{"compound": "Zn4STe3", "space_group": "R3m", "method": "PBEsol", "G_H [GPa]": 24.93, "VRH-averaged elastic modulus E [GPa]": 64.87, "elastic constant C11 [GPa]": 92.07, "elastic constant C12 [GPa]": 37.19, "elastic constant C13 [GPa]": 32.20}